Calculated properties

formula & symmetry & system & theory & remark & surface energy [J/m2] \\
\hline
Ba$_3$Al$_{10}$TiO$_{20}$(001) surface & C2/m, no. 12 & - & r²SCAN & may be polar & 1.6 \\
Sb(N3)Cl4 & P21/c & (11-1) surface & r²SCAN+rVV10 & - & 0.1 \\
Sr$_5$Ag$_2$O$_8$(101) surface & I4/mmm, no. 139 & - & r²SCAN & may be polar & 1.2 \\
Na$_2$SnS$_3$(100) surface & Cmc2$_1$, no. 36 & - & r²SCAN & - & 0.2 \\
SbNS$_2$F$_6$(010) surface & C2/m, no. 12 & - & r²SCAN+rVV10 & - & 0.2 \\
Ca$_6$Sn$_2$NF(110) surface & Fm-3m, no. 225 & - & r²SCAN & - & 0.9 \\
HoCoSi2 & Cmcm & (151) surface, no spin & r²SCAN & - & 1.7 \\
InAlSb$_2$(113) surface & P-4m2, no. 115 & - & r²SCAN & - & 0.6 \\
In$_5$As$_3$Se$_3$(110) surface & Pmm2, no. 25 & - & r²SCAN+rVV10 & - & 0.7 \\
Mg$_4$Te$_3$S(010) surface & Pmm2, no. 25 & - & r²SCAN & - & 0.4 \\
low-temperature Mn$_4$Al$_{11}$(010) surface & - & - & r²SCAN & - & 1.4 \\
Y$_4$Mg$_3$Ir$_2$(001) surface & P2/m, no. 10 & - & r²SCAN & - & 0.8 \\
delta-strontium metasilicate(001) surface & - & - & r²SCAN & - & 0.5 \\
NbIBr2Cl & C2/m & (110) surface & r²SCAN+rVV10 & - & 0.2 \\
TbTaO4 & C2/c & (010) surface & r²SCAN & - & 0.8 \\
Ta$_3$NbB(170) surface & Cmcm, no. 63 & - & r²SCAN+rVV10 & - & 3.2 \\
Zr$_6$FeBi$_2$(0001) surface & P-62m, no. 189 & - & r²SCAN & - & 1.5 \\
Ba$_3$(BO$_3$)As(10-12) surface & P6$_3$/mmc, no. 194 & - & r²SCAN & - & 0.7 \\
BaCd$_4$Ge$_2$(211) surface & P4$_2$/mnm, no. 136 & - & r²SCAN & - & 0.6 \\
HfZr(11-23) surface & P-6m2, no. 187 & - & r²SCAN & - & 2.1 \\
ScTi2N2 & C2/m & (10-1) surface & r²SCAN & - & 1.6 \\
NiTiF$_6$(01-12) surface & R-3, no. 148 & - & r²SCAN & - & 0.4 \\
Th3UN6 & R-3 & (21-34) surface & r²SCAN & - & 1.2 \\
Ga$_2$Si$_2$O$_7$(11-1) surface & C2/c, no. 15 & - & r²SCAN & - & 0.9 \\
fluorcaphite (SrCa$_4$(PO$_4$)$_3$F) & - & (11-20) surface plane & r²SCAN & - & 0.9 \\
ZrTi2N & P63/mmc & (20-21) surface & r²SCAN & - & 2.0 \\
Ag2GeS3 & Cc & (021) surface & r²SCAN & may be polar & 0.4 \\
CsMo$_6$Se$_7$(21-31) surface & R-3, no. 148 & - & r²SCAN & - & 0.3 \\
ScFe$_2$Si$_2$(001) surface & Pbcm, no. 57 & - & r²SCAN & - & 1.9 \\
ZnHPO$_4$·H$_2$O(100) surface & P-1, no. 2 & - & r²SCAN+rVV10 & - & 0.5 \\
YPd$_3$Se$_4$(310) surface & Pm-3n, no. 223 & - & r²SCAN & - & 0.7 \\
BaNb$_4$O$_6$(001) surface & P4/mmm, no. 123 & - & r²SCAN & - & 1.1 \\